{"formula": "bare (110) surface of RuO₂", "case": "ordered monolayer of the amine C18H39N (R-NH2 → RNH2*, R = octadecyl), 2.55 × 10¹⁴ molecules/cm², 1 per cell", "xc": "BEEF-vdW on rev-vdW-DF2 geometries", "remark": "not checked against measurements; r2SCAN+rVV10's magnetism here may be an artefact; without spin, though the layer may be magnetic", "energy of reaction per attached molecule starting from the unfunctionalised substrate and the gas (negative if downhill) [eV]": -2.74}
{"formula": "bare Rh(111) substrate", "case": "ordered monolayer of the thiol C2H6S (R-SH → RS* + ½ H2, R = ethyl), 4.02 × 10¹⁴ molecules/cm², 1 per cell", "xc": "rev-vdW-DF2", "remark": "not checked against measurements", "energy of reaction per attached molecule starting from the unfunctionalised substrate and the gas (negative if downhill) [eV]": -2.05, "areal reaction energy ΔE/A (uncoated surface and gas as reference, ΔE < 0 favorable) [eV/nm²]": -8.2, "WF of the uncoated surface [eV]": 5.46}
{"formula": "clean rutile GeO₂(110)", "case": "ordered monolayer of the carboxylic acid C7H6O2 (R-COOH → RCOO* + H*, R = phenyl, H* on a surface anion), 3.74 × 10¹⁴ molecules/cm², 2 per cell", "xc": "r2SCAN+rVV10 on rev-vdW-DF2 geometries", "remark": "not checked against measurements; sensitive to the slab's thickness", "energy of reaction per attached molecule starting from the unfunctionalised substrate and the gas (negative if downhill) [eV]": -2.46}
{"formula": "bare (100) surface of ZrN", "case": "ordered monolayer of the thiol C18H38S (R-SH → RS* + ½ H2, R = octadecyl), 3.18 × 10¹⁴ molecules/cm², 1 per cell", "xc": "rev-vdW-DF2", "remark": "not checked against measurements", "energy of reaction per attached molecule starting from the unfunctionalised substrate and the gas (negative if downhill) [eV]": -3.32, "areal reaction energy ΔE/A (uncoated surface and gas as reference, ΔE < 0 favorable) [eV/nm²]": -10.6, "WF of the uncoated surface [eV]": 2.73}
{"formula": "bare (100) surface of TiN", "case": "ordered monolayer of the amine C10H6F17N (R-NH2 → RNH2*, R = 1H,1H,2H,2H-perfluorodecyl), 3.2 × 10¹⁴ molecules/cm², 2 per cell", "xc": "rev-vdW-DF2", "remark": "not checked against measurements", "energy of reaction per attached molecule starting from the unfunctionalised substrate and the gas (negative if downhill) [eV]": -1.60, "areal reaction energy ΔE/A (uncoated surface and gas as reference, ΔE < 0 favorable) [eV/nm²]": -5.1, "WF of the uncoated surface [eV]": 3.18}
{"formula": "bare Ru(0001) substrate", "case": "ordered monolayer of the phosphonic acid C12H27O3P (R-PO(OH)2 → RPO3H* + ½ H2, R = dodecyl), 4.54 × 10¹⁴ molecules/cm², 2 per cell", "xc": "r2SCAN+rVV10 on rev-vdW-DF2 geometries", "remark": "not checked against measurements", "energy of reaction per attached molecule starting from the unfunctionalised substrate and the gas (negative if downhill) [eV]": -3.38, "WF of the uncoated surface [eV]": 5.16}
{"formula": "clean rutile SnO₂(110)", "case": "ordered monolayer of the carboxylic acid C7H6O2 (R-COOH → RCOO* + H*, R = phenyl, H* on a surface anion), 3.11 × 10¹⁴ molecules/cm², 2 per cell", "xc": "optB88-vdW on rev-vdW-DF2 geometries", "remark": "not checked against measurements; sensitive to the slab's thickness", "energy of reaction per attached molecule starting from the unfunctionalised substrate and the gas (negative if downhill) [eV]": -2.76}
{"formula": "bare Ag(111)", "case": "ordered monolayer of the alcohol C4H10O (R-OH → RO* + ½ H2, R = butyl), 5.56 molecules per nm², 2 per cell", "xc": "BEEF-vdW on rev-vdW-DF2 geometries", "remark": "not checked against measurements", "energy of reaction per attached molecule starting from the unfunctionalised substrate and the gas (negative if downhill) [eV]": 0.39, "WF of the uncoated surface [eV]": 4.65}
{"formula": "bare α-Al2O3(1-102)", "case": "ordered monolayer of the phosphonic acid C8H19O3P (R-PO(OH)2 → RPO3H* + H*, R = octyl, H* on a surface anion), 2.74 molecules per nm², 2 per cell", "xc": "r2SCAN+rVV10 on rev-vdW-DF2 geometries", "remark": "not checked against measurements; protons moved, so the layer isn't quite the equation's product", "energy of reaction per attached molecule starting from the unfunctionalised substrate and the gas (negative if downhill) [eV]": -4.84}
{"formula": "unmodified ZrO₂(001) in the monoclinic phase", "case": "ordered monolayer of the phosphonic acid C4H11O3P (R-PO(OH)2 → RPO3H* + H*, R = butyl, H* on a surface anion), 3.73 × 10¹⁴ molecules/cm², 1 per cell", "xc": "optB88-vdW on rev-vdW-DF2 geometries", "remark": "not checked against measurements; the surface may rebuild to a lower form", "energy of reaction per attached molecule starting from the unfunctionalised substrate and the gas (negative if downhill) [eV]": -3.73}
{"formula": "bare Cu(100)", "case": "ordered monolayer of the carboxylic acid C8H8O2 (R-COOH → RCOO* + ½ H2, R = benzyl), 4.51 molecules per nm², 2 per cell", "xc": "r2SCAN+rVV10 on rev-vdW-DF2 geometries", "remark": "not checked against measurements", "energy of reaction per attached molecule starting from the unfunctionalised substrate and the gas (negative if downhill) [eV]": -1.64, "WF of the uncoated surface [eV]": 4.65}
{"formula": "bare (110) surface of RuAl", "case": "ordered monolayer of the carboxylic acid C13H26O2 (R-COOH → RCOO* + ½ H2, R = dodecyl), 3.99 × 10¹⁴ molecules/cm², 1 per cell", "xc": "optB88-vdW on rev-vdW-DF2 geometries", "remark": "not checked against measurements; r2SCAN+rVV10's magnetism here may be an artefact", "energy of reaction per attached molecule starting from the unfunctionalised substrate and the gas (negative if downhill) [eV]": -2.73}